How well do first-principles methods describe Fe2P (Pnma)?

Density. Calculations give 7.558 g/cm³ with PBEsol. In the lab it is 6.86 g/cm³ (allabogdanite).